Computed values

Calculations on the gas-phase reaction Ca(OMe)2 → Ca(OMe) + OMe with a collision-limit estimate on ωB97M(2)//PBE0-D3(BJ) (remark: not checked against measurements) yield a log10 of an upper bound on the high-pressure rate constant in s⁻¹ (200 °C) of -25.4, a log10 of an upper bound on the high-pressure rate constant in s⁻¹ (300 °C) of -17.8 and a log10 of an upper bound on the high-pressure rate constant in s⁻¹ (400 °C) of -12.5.
With scalar-relativistic LDA, we obtain for an isolated neutral Ca–Pt atom pair (lowest state found, referenced to the free atoms) (remark: not checked against measurements; lacks spin-orbit coupling, which matters here) an interaction energy (1.6 Å apart) of 2.752 eV, an interaction energy (1.8 Å apart) of -2.766 eV and an interaction energy (2 Å apart) of -4.778 eV.
Calculations on a shorted capacitor of tetragonal (P4mm) BaTiO3 (001) between Ag(001) electrodes (17 cation planes thick, ending in BaO, fcc Ag strained to fit the film, abrupt single-domain model) with LDA on r²SCAN+rVV10 geometries (remark: the same calculation in HSE06 missed its lab check; sensitive to the k-mesh) yield an electron barrier (interface that the polarization points away from) of 1.04 eV, an electron barrier (interface that the polarization points toward) of 0.32 eV, a hole barrier (interface that the polarization points away from) of 0.72 eV and a hole barrier (interface that the polarization points toward) of 1.44 eV.
With r²SCAN+rVV10, we obtain for the short-circuited W(110)/Pca2_1-Hf0.5Zr0.5O2(001)/W(110) heterostructure (8 cation planes thick, ordered alloy, bcc W strained to fit the film, abrupt single-domain model, polarization counted from cubic fluorite, with 1/2 H added for each outermost cation at its top interface, polarized toward the top interface, at the interface that the polarization points away from) (remark: not checked against measurements) an areal density of contacts from the film's O to the electrode's W of 18.9 per nm², a shortest length of contacts from the film's O to the electrode's W of 2.07 Å, a mean length of contacts from the film's O to the electrode's W of 2.18 Å, an areal density of contacts from the film's Zr to the electrode's W of 13.9 per nm², a shortest length of contacts from the film's Zr to the electrode's W of 2.94 Å and a mean length of contacts from the film's Zr to the electrode's W of 3.41 Å.
Calculations on C2H5* → CH3* + CH2* on Co(0001) with rev-vdW-DF2 (remark: not checked against measurements) yield a reaction energy (each species adsorbed separately) of 0.04 eV.
With HSE06 ΔSCF on r²SCAN geometries, we obtain for the N(O)–H(i) pair in tetragonal GeO2 (charge 0, atom: O with 3 Ge at 1.89 to 1.94 Å, 2.0 Å from the defect) (remark: such values missed their lab check) a core-level O 1s binding-energy shift (relative to the perfect crystal) of 0.05 eV.
With r²SCAN, we obtain for substitutional Si at the Hf site in an amorphous HfO2 stack between TaN(001) electrodes with 4.8 extra O/nm² (at interface 1, 3.0 Å away from the last atomic plane of the electrode, bonded to 1×N and 6×O, 8.0×10¹³ cm⁻²) (remark: one site in one model; includes a wider rearrangement of the stack; another form of the defect shifts it differently; only its sign was checked against measurements) a shift of the electron barrier (positive if the effective work function rises) of -0.11 eV.
Calculations on the reaction NH3* → NH2* + H* on Mo(110) precovered with 2.3 (Cp) per nm² (1.75 nm² cell) with harmonic transition-state theory on optB88-vdW//rev-vdW-DF2 (remark: the same calculation in rev-vdW-DF2 missed its lab check on clean surfaces' barriers) yield a log10 of the forward rate constant in s⁻¹ (200 °C) of 6.7, a log10 of the forward rate constant in s⁻¹ (300 °C) of 7.7, a log10 of the forward rate constant in s⁻¹ (400 °C) of 8.5 and a log10 of the backward rate constant in s⁻¹ (300 °C, per site at unit coverages) of -0.6.
Calculations on AlN (wurtzite, overall cation-site occupancy: Mg 12.5%, Zr 12.5%, dopants only in every other basal plane) (fully relaxed Al36Mg6Zr6N48 supercell) with LDA (remark: the same calculation in r2SCAN+rVV10 missed its lab check) yield an optical permittivity perpendicular to c of 5.17 and an optical permittivity along c of 5.33.
With transition-state theory on rev-vdW-DF2//r²SCAN+rVV10, we obtain for the reaction SiH2(g) + Cl* → SiH2Cl* (insertion in a surface bond) at a surface Ge atom next to Si on chlorine-covered silicon (001) 2×1 surface (in-plane supercell area 2.36 nm²) (remark: not checked against measurements; a higher saddle may lie on the way; a lower path may exist) a log10 of the rate constant of crossing the barrier in s⁻¹ (from the adsorbed state, 400 °C) of 5.0, a log10 of the rate constant of crossing the barrier in s⁻¹ (from the adsorbed state, 600 °C) of 6.8, a log10 of the rate constant of crossing the barrier in s⁻¹ (from the adsorbed state, 800 °C) of 7.9 and a log10 of the rate constant of crossing the barrier in s⁻¹ (from the adsorbed state, 1000 °C) of 8.7.
With optB88-vdW//PBE0-D3(BJ), we obtain for the gas-phase reaction Zr(N(CH3)2)4 → ZrH(N(CH3)2)3 + CH3NCH2 (remark: not checked against measurements) a reaction enthalpy at 298 K of 182.8 kJ/mol.
Calculations on the aqueous cleavage of the Si-Cl bond of Si(OH)3-Cl by OH⁻ (3 further explicit waters, etchant at 1 mol/L, direct path with no adduct) with ωB97M-V/SMD//B3LYP-D4 (remark: this method missed its lab check) yield a Gibbs energy barrier at 25 °C (largest rise from the reactants or any minimum reached first) of 36.3 kJ/mol and a log10 of the Eyring rate per bond in s⁻¹ (25 °C, 1 mol/L of etchant) of 6.4.
With r²SCAN+rVV10//rev-vdW-DF2, we obtain for CH3C on Ru(10-11) (remark: the same calculation in rev-vdW-DF2 missed its lab check) a formation energy (against CH4(g) and H2(g)) of 0.49 eV.
With PBEsol on HSE06 geometries, we obtain for the B(C)–B(Si) pair in 4H-SiC (#186) (4H polytype, charge -1, spin 1/2, on the hexagonal site of Si and the quasi-cubic site of C, about Cs symmetry, nucleus: Si with 4 C at 1.89 to 1.92 Å, 3.05 Å from the atom with the most spin) a net spin on the atom (in its Voronoi cell) of 0.010 electrons.
Calculations on the reaction O-H* + Hf(NMe2)4 → O-Hf(NMe2)3* + HNMe2 (Hf(NMe2)4 = tetrakis(dimethylamido)hafnium) at a full inhibitor layer of hexamethyldisilazane (bound by SiMe3(NHSiMe3) + H* → SiC3H9* + SiC3H11N; 2.5 per nm²), less one molecule per cell, on a-HfO2 with an OH site density of 6.7 sites/nm² (A = 1.19 nm², P = 10 Pa) with transition-state theory on ωB97M-V//r²SCAN+rVV10 (remark: not checked against measurements; from a constrained structure, not a true saddle; one patch of a glass that a learned potential made; the separated products may be too high; the top may be a constrained point on the way into the layer; with estimated vibrations) yield a log10 of the net rate per site in s⁻¹, ignoring competing reactions (150 °C) of 4.1, a log10 of the net rate per site in s⁻¹, ignoring competing reactions (250 °C) of 4.1 and a log10 of the net rate per site in s⁻¹, ignoring competing reactions (350 °C) of 3.8.
Calculations on the etch step (*Ge)2(*SiCl)SiCl + HCl(g) → (*Ge)2SiCl2 + *SiHCl (HCl breaking the Si-Si dimer bond; Ge in place of two of the site's Si neighbours) on Si(100)-(2×1), with one Cl on each dimer atom (1.18 nm² cell) with rev-vdW-DF2//r²SCAN+rVV10 (remark: not checked against measurements) yield an adsorption energy before reaction (negative if bound) of -0.14 eV and a reaction energy (from the separated reactants to the product) of -0.07 eV.
With r²SCAN, we obtain for the point defect Si(i) in TiSi2 (#63) (remark: another form has nearly the same energy) a relaxation volume (216-site supercell) of 20.0 Å³ and a distance from the defect atom to the nearest Si atom of 2.21 Å.
With CCSD(T)//ωB97X-D3(BJ), we obtain for the gas-phase dissociative electron attachment e⁻ + GeMe(NH2) → Ge(NH2)⁻ + CH3 (remark: not checked against measurements) a thermochemical threshold energy at 0 K of 2.51 eV.
Calculations on the point defect Vac(Hf) in HfSiO4 (#141) (ground-state configuration in each charge state) with DD-r²SCAN (remark: a doubtful state; not checked against measurements) yield a lowest principal value of the elastic dipole (positive if it expands the crystal) (charge -4, Fermi level at the valence band top) of 17.7 eV, a middle principal value of the elastic dipole (positive if it expands the crystal) (charge -4, Fermi level at the valence band top) of 17.7 eV and a highest principal value of the elastic dipole (positive if it expands the crystal) (charge -4, Fermi level at the valence band top) of 27.7 eV.
Calculations on the gas-phase ligand exchange TiI4 + SiH2Cl2 → TiHI3 + SiHCl2I with ωB97X-D3(BJ) yield a Ti-I distance (reacting bond in the first reactant) of 2.49 Å, a Ti-I Mayer bond order (reacting bond in the first reactant) of 1.33, a Hirshfeld charge on the Ti in the first reactant of 0.17 e, a Si-H distance (reacting bond in the second reactant) of 1.47 Å, a Si-H Mayer bond order (reacting bond in the second reactant) of 0.94 and a Hirshfeld charge on the Si in the second reactant of 0.35 e.
With PBEsol ΔSCF on r²SCAN+rVV10 geometries, we obtain for a C atom (in C5H5Mg; bonded to H and 2 C) of reacted MgCp2 (split into C5H5Mg (on O and Zn) and C5H5 (on In)) on bare a-InGaZnO4 (surface coverage 0.86 nm⁻²) (remark: not checked against measurements; one small patch, and a learned potential made the glass; other products may be lower) a core-level C 1s binding-energy shift (relative to C bonded to H, 2 C and Mg in gaseous MgCp2) of -0.19 eV.
Calculations on the point defect F(i) in sapphire (Al2O3) (optimal growth conditions for doping, F at -2.96 eV on a chemical-potential scale where the pure element is 0) with r²SCAN with HSE06 band edges (remark: a lower state may be missing; not checked against measurements) yield a formation energy with Fermi level at valence band top (charge +2) of 1.95 eV, a formation energy with Fermi level at valence band top (charge +1) of 3.08 eV, a formation energy with Fermi level at valence band top (charge 0) of 6.10 eV, a formation energy with Fermi level at valence band top (charge -1) of 8.30 eV and a formation energy with Fermi level in mid gap of 4.24 eV.
With ωB97M-V/SMD//B3LYP-D4 with no outer waters, we obtain for aqueous [Ta(C3H7NO2)(OH)5] (octahedral, singlet, ligand bound by 1 carboxyl O, protonated at amine N; ligand, in any protonation state: β-alaninate) a HOMO energy of -10.261 eV, a LUMO energy (may be a diffuse state) of 0.763 eV, a continuum solvation energy of -226.5 kJ/mol and a dipole moment of 20.53 D.
With r²SCAN-D4//ωB97X-D3(BJ), we obtain for the gas-phase ion-pair dissociation e⁻ + IrH2Cl → IrH2⁺ + Cl⁻ + e⁻ (remark: not checked against measurements) a thermochemical threshold energy at 0 K of 8.78 eV.